Q: What does HSE06+D3 give for triclinic C12H4F4Cl2Se2 (space group P-1, No. 2) (remark: doubtful)?
A: The mean electron effective mass is 3.77 electron masses.

Q: What does SCAN give for orthorhombic SeO2 (space group P2_12_12_1, No. 19) (remark: doubtful)?
A: The mean electron effective mass is 1.27 electron masses.

Task: estimate the r²SCAN+D3(BJ) result for ZrVI6 (space group P-31m).
Answer: mean electron effective mass 0.81 electron masses

Task: estimate the PBEsol result for tetragonal BaSrCa2Se8 (space group P422, No. 89) (remark: doubtful: two programs disagree under PBEsol).
Answer: mean electron effective mass 0.42 electron masses